Calculated properties

the gas-phase reaction MoOF4 + Si(OH)2(OSiH3)2 → Mo(OSi(OH)(OSiH3)2)(OH)F4 (second reactant: a molecular model of a geminal silanol; surface modeled: silica) was studied in ωB97X-D3(BJ), where its d(H–O) of the broken bond in the product equals 3.45 angstrom, its Mayer's bond order for the ruptured hydrogen-oxygen bond in the reaction product equals 0.00, its d(Mo–O) of the new bond in the product equals 1.79 angstrom, its Mayer bond order of the product's new molybdenum–oxygen bond equals 1.16, its d(H–O) of the new bond in the product equals 0.97 angstrom and its Mayer bond order of the product's new hydrogen–oxygen bond equals 0.93. single Pt atom on freestanding 1T-ZrS₂ monolayer with two S vacancies at nearest sites on opposite faces (adsorption site, 46-atom periodic sheet) was studied in r2SCAN+rVV10, where its HOMO level, with the atom-side vacuum level as zero equals -5.16 eV and its E_LUMO vs. vacuum level on the side with the atom equals -5.04 eV. Al replacing Co (Al_Co) in fluorite-type cobalt disilicide (Fm3̄m) was studied in DFT (PBEsol) (remark: not checked against measurements), where its trace of the relaxation volume tensor equals 10.6 Å³, its strain derivative of the formation energy under tensile biaxial strain in the (001) plane equals -101 meV/% and its strain coefficient of the formation energy for uniaxial stress along [100], tension positive equals -31 meV/%. MoCl₄ on the (110) surface of molybdenum precovered with 6.2 oxygen atoms per nm² (1.12 nm² surface supercell) was studied in r2SCAN+rVV10//rev-vdW-DF2 (remark: the same calculation in rev-vdW-DF2 missed its lab check on clean surfaces; the layer rearranges into a higher form than its reference, and a lower one may exist; it may split as it lands; an adsorbed state may be short-lived), where its E_ads − E_ads(clean surface), positive if weaker equals 1.12 eV. Within r2SCAN on r2SCAN+rVV10 geometries, intact adsorbed SiH2Cl2 on bare TiN(100) (coverage 0.86 per nm²) (remark: at best metastable, as a reacted form is lower) is found to have a surface work function in the presence of the adsorbate of 3.40 eV. Within rev-vdW-DF2, the AlF adsorbate on Ru(0001) is found to have a vibrational zero-point energy change accompanying adsorption of 0.04 eV, a net Bader charge of the adsorbate of 0.93 e, a ΔΦ upon adsorption (1 adsorbate per 1.02 nm²) of 0.45 eV and a highest harmonic wavenumber of the adsorbate of 828 1/cm. single In adatom on a freestanding 1T-PtSe₂ monolayer was studied in hybrid DFT (HSE06), where its stable charge state at midgap Fermi level equals 1 e, its highest thermodynamically stable charge state equals 1 e and its minimum stable defect charge q_min equals 0.00 e. Within HSE06+rVV10 on r2SCAN+rVV10 geometries, Cr single atom on defective free-standing 1H-MoSe₂ monolayer with a four-atom vacancy (1 Mo + 3 neighbouring Se) cut from the upper side (remark: not checked against measurements; leaving the opening costs more) is found to have an E_a for penetration of the sheet from above, from the landing site of 0.78 eV and an E_b(bottom→top) through the sheet, referenced to the landing site of 0.78 eV. the strontium–cadmium neutral-atom pair in isolation (lowest state found, E(AB) − E(A) − E(B)) was studied in scalar-relativistic r2SCAN (remark: not checked against measurements), where its interaction energy at a separation of 0.3 Å equals 10805.7 eV, its interaction energy at a separation of 0.35 Å equals 7381.9 eV, its interaction energy at a separation of 0.4 Å equals 5191.6 eV, its interaction energy at a separation of 0.45 Å equals 3658.9 eV, its interaction energy at a separation of 0.5 Å equals 2660.7 eV and its interaction energy at a separation of 0.6 Å equals 1522.0 eV. Within DFT (r2SCAN), an O atom (bonded to 3 In and 1 Zn; 3.39 Å from the defect) at interstitial H (charge +1; as a hydroxyl; nearest metals In at 2.4 Å, In at 2.8 Å, In at 2.8 Å, In at 2.9 Å and Ga at 3.0 Å) in amorphous In-Ga-Zn-O (In:Ga:Zn = 4:1:1) (remark: such values missed their lab check; a learned potential made the glass) is found to have an oxygen-17 quadrupolar coupling C_Q of -2.32 MHz and a quadrupolar asymmetry of 0.81. Within PBE0-D3(BJ), gaseous NbCl4(NMe2) is found to have a minimum Nb-Cl distance from the central atom to a ligand of 2.298 angstrom, a maximum Nb-Cl distance between the central atom and its ligands of 2.347 angstrom, a R(Nb-N), central atom-ligand of 1.894 angstrom, a partial charge on the central Nb from IAO population analysis of 1.34 e and a central-atom Nb charge from Bader charge analysis of 2.45 e. Within PBE0-D4//rev-vdW-DF2, the sublimation Ga2(NEt2)2H4(s) → Ga2(NEt2)2H4(g) (molecular crystal, space group P21/c, 2 formula units per primitive cell, hypothetical packing copied from the Al analogue) (remark: the same calculation in rev-vdW-DF2 missed its lab check on differences between like compounds) is found to have a static energy of sublimation ΔE_sub, phonons and molecular vibrations excluded of 89.9 kJ mol⁻¹, a Δ_subH at 298 K (approximated by static Δ_subE − 2RT) of 84.9 kJ mol⁻¹ and a D4 contribution to ΔE_sub (static) of 92.7 kJ mol⁻¹. Within r2SCAN+rVV10//rev-vdW-DF2, the reaction OH* → H* + O* on Si-terminated tetragonal MoSi2(112) (remark: the same calculation in rev-vdW-DF2 missed its lab check; the surface itself rearranges) is found to have a reaction barrier measured from the adsorbed reactant of 1.64 eV. N on O's site in amorphous Ga-Zn oxide (Ga:Zn = 5:1) (at an O site originally bonded to Ga at 1.84 Å, Ga at 1.86 Å, Zn at 2.03 Å, Fermi level at the conduction band minimum, against ½N2 and ½O2) was studied in DFT (r2SCAN) (remark: a learned potential made the glass; not checked against measurements, and a related check on crystals missed; one site in one model), where its defect formation energy E^f[X^q] for q = +1 equals 6.18 eV and its defect formation energy E^f[X^q] for q = -1 equals 3.21 eV. monoclinic (P21/c) ZrO2 with Al on 6.25% of the cation sites and V on 6.25% of the cation sites (stress-free, one quasi-random Zr28Al2V2O64 cell) was studied in DFT (PBEsol) (remark: not checked against measurements), where its orientationally averaged ε_∞ equals 5.44. Within LAK on r2SCAN geometries, a Zn atom (bonded to 4 O; 2.62 Å from the defect) at interstitial H (charge -1; as H on metal; nearest metals Ga at 1.6 Å, In at 2.5 Å, In at 2.5 Å, Zn at 2.6 Å and Ga at 2.6 Å) in low-density amorphous InGaZnO₄ (5.53 g/cm³) (remark: such values missed their lab check; a learned potential made the glass; usually not the lowest form at this charge) is found to have a ⁶⁷Zn C_Q of 37.1 MHz. The reaction Ga* + pyridine(g) → Ga(py)* (py = pyridine) at a top Ga atom (originally bonded to 3 F and 2 O) on fluorinated β-Ga₂O₃(010) with 11.6×10¹⁴ F/cm² (surface unit cell of 1.37 nm²) was studied in HSE06-D3(BJ)//r2SCAN+rVV10 (remark: not checked against measurements; the surface is metastable, as it has a lower form), where its reaction energy of the ligand's uptake equals -2.08 eV. Within DFT (r2SCAN), the single Shockley stacking fault (4,2) on (0001) in hexagonal SiC (silicon carbide) (P6₃mc) (6H polytype, Zhdanov notation read towards the Si face, 3% compressive strain normal to the plane, including the work against that constant stress) (remark: not checked against measurements) is found to have a fault energy per unit area of 2.5 mJ/m². An O atom (neighbours Ga at 1.83 Å (which has 3 O), Ga at 1.85 Å (4 O), Zn at 2.04 Å (4 O); 3.05 Å from the defect) at an O vacancy holding one H (charge 0; as H on metal; the missing O was bonded to 2 Ga and 1 Zn; nearest metals Ga at 1.8 Å, Ga at 2.0 Å, Zn at 2.4 Å, Ga at 3.6 Å and Ga at 3.7 Å) in a-GaZnO (Ga:Zn = 1:1) was studied in LAK on r2SCAN geometries (remark: not checked against measurements; a learned potential made the glass; this form is never the stable one in HSE06), where its ¹⁷O Fermi contact term equals -38.2 MHz, its ¹⁷O hyperfine coupling A_xx (smallest-magnitude principal value) equals -28.2 MHz, its intermediate-magnitude ¹⁷O A-tensor principal component equals -28.5 MHz and its ¹⁷O hyperfine coupling A_zz (largest-magnitude principal value) equals -57.9 MHz. an isolated Mo adatom on Cu(110) under 3% biaxial compressive strain was studied in r2SCAN+rVV10 (remark: this method missed its lab check on metal adatoms; the adatom is metastable, as it's lower once it enters or rearranges the surface; the adatom is partly embedded, or the surface buckles under it), where its adatom binding energy relative to the free atom (negative = bound) equals -3.092 eV. Bi replacing Hf (Bi_Hf) in monoclinic hafnium oxide (P2₁/c) was studied in DD-RSH-CAM (remark: spin-orbit coupling matters here, and is left out; this method missed its lab check), where its trap level E_t − E_v (+/-) equals 2.75 eV and its trap depth E_c − E_t (+/-) equals 4.04 eV. Within PBEsol ΔSCF on r2SCAN+rVV10 geometries, a C atom (in C12H29HfO4; bonded to H, O and 2 C; C-O 1.43 Å, C-C 1.52 Å; one of 3 alike) of reacted Hf(OiPr)4 (turned into C12H29HfO4 (with H from the slab, on O)) on α-cristobalite SiO2(101) with 4.9 single silanols per nm² (coverage 0.61 per nm²) (remark: not checked against measurements; other products may be lower) is found to have a core-level C 1s binding-energy shift (relative to C bonded to H, O and 2 C in gaseous Hf(OiPr)4) of -0.40 eV. gaseous GeFI3 (name: fluorotriiodogermane) was studied in ωB97M-V//ωB97X-D3(BJ), where its first vertical ionization energy equals 9.85 eV. F trapped at a vacancy of N in hexagonal TaN (tantalum nitride) (P6̄m2) was studied in RPBE on rescaled r2SCAN geometries (remark: not checked against measurements), where its log₁₀ c_v for 50% F trapping at 100 °C (c_v in vacancies per host atom) equals -42.1, its log₁₀ c_v for 50% F trapping at 400 °C (c_v in vacancies per host atom) equals -23.8 and its log₁₀ c_v for 50% F trapping at 800 °C (c_v in vacancies per host atom) equals -15.3.